Crystal & Functional & Remark & per-atom energy of added monolayer 3 with the unstrained bulk metal as zero [eV] \\
\hline
Cu grown pseudomorphically on Pd(110) & rev-vdW-DF2 & the same calculation in r2SCAN+rVV10 missed its lab check on wetting; two layers have merged into one denser, buckled layer & -0.08 \\